Simulation summary

Calculations on the (111) facet of InCd₆ (P4/mmm) with DFT (r2SCAN) yield a surface energy of 0.40 J/m².
With DFT (r2SCAN), we obtain for the (211) facet of MoYB₄ (Pbam) a surface energy of 2.48 J/m².
With DFT (r2SCAN), we obtain for the (100) surface of Fe2TiO5 (Cmc21) a surface energy of 0.98 J/m².
Calculations on the (01-15) facet of Ac₃N₂ (R-3m) with DFT (r2SCAN) yield a surface energy of 0.54 J/m².
Calculations on the (111) surface of La2ZnPdO6 (P21/c) with DFT (r2SCAN) yield a surface energy of 1.33 J/m².
With DFT (r2SCAN), we obtain for the (312) surface of S4N4 (I-42m) a surface energy of 0.03 J/m².
With DFT (r2SCAN), we obtain for the (131) surface of ScTi2N2 (C2/m) a surface energy of 1.65 J/m².
Calculations on the (100) facet of MoYO₃ (Pnma) with r2SCAN+U yield a surface energy of 1.65 J/m².
With DFT (r2SCAN), we obtain for the (011) surface of Y2Mo3Ge4 (Pnma) a surface energy of 1.58 J/m².
Calculations on the (102) facet of sarcopside-type trinickel bis(orthophosphate) with r2SCAN+U yield a surface energy of 0.70 J/m².
With DFT (r2SCAN), we obtain for the (111) surface of Hf7TiO16 (P-1) a surface energy of 1.19 J/m².
With DFT (r2SCAN), we obtain for the (102) facet of GaInAg₂S₄ (I-4) a surface energy of 0.50 J/m².
Calculations on the (11-2) facet of InZnAg₃ (P-1) with DFT (r2SCAN) yield a surface energy of 0.75 J/m².
Calculations on the (311) surface of GdAl2 (Fd-3m) with DFT (r2SCAN) yield a surface energy of 1.34 J/m².
With DFT (r2SCAN), we obtain for the (331) facet of antifluorite dipotassium monoxide (Fm-3m) a surface energy of 0.33 J/m².
With DFT (r2SCAN), we obtain for the (11-1) surface of Na2Bi4O7 (C2/c) a surface energy of 0.33 J/m².
With DFT (r2SCAN), we obtain for the (11-1) facet of Al₃BN₄ (Cm) a surface energy of 1.91 J/m².
With DFT (r2SCAN), we obtain for the (111) surface of Pt2Sn (I4/mmm) a surface energy of 1.17 J/m².
Calculations on the (103) facet of In₈CoY₂ (P4/mmm) with DFT (r2SCAN) yield a surface energy of 0.95 J/m².
With r2SCAN+rVV10, we obtain for the (10-11) facet of Ag₃NSeO₃ (R3c) a surface energy of 0.69 J/m².
With DFT (r2SCAN), we obtain for the (100) facet of Ba₄SiP₄ (P-43n) (remark: may be polar) a surface energy of 0.51 J/m².
Calculations on the (211) facet of anti-Th3P4-type Y₄Sb₃ with r2SCAN+rVV10 yield a surface energy of 1.17 J/m².
Calculations on the (11-20) facet of In₃Pd₂ (P-3m1) with r2SCAN+rVV10 yield a surface energy of 1.17 J/m².
With DFT (r2SCAN), we obtain for the (101) facet of ZnPt₄Sr₂Si₃ (P-4m2) a surface energy of 1.06 J/m².
Calculations on the (01-15) facet of Y₄N₃ (R-3m) with DFT (r2SCAN) yield a surface energy of 1.25 J/m².
With DFT (r2SCAN), we obtain for the (112) facet of Al₃Zr₅ (I4/mcm) a surface energy of 1.87 J/m².
With r2SCAN+rVV10, we obtain for the (001) facet of AlRbP (C2/m) a surface energy of 0.29 J/m².
Calculations on the (013) surface of NiRhB (Pnma) (no spin) with DFT (r2SCAN) yield a surface energy of 2.28 J/m².
With r2SCAN+U, we obtain for the (111) surface of BeRh2O4 (Pnma) (remark: may be polar) a surface energy of 2.01 J/m².
With DFT (r2SCAN), we obtain for the (131) facet of Nb₅Hf (Cmmm) a surface energy of 2.11 J/m².
With DFT (r2SCAN), we obtain for the (101) facet of AlFe₈ (I4/mmm) a surface energy of 2.34 J/m².
Calculations on the (100) facet of SnTeS (P2₁/c) with r2SCAN+rVV10 yield a surface energy of 0.14 J/m².